First-principles data

HSE06 gives Cu2ZnGeS4 (CZGS) (#40) (-3% biaxial strain in the (001) plane) a unit-cell parameter a of 7.352 angstrom and a unit cell dimension b of 7.336 angstrom.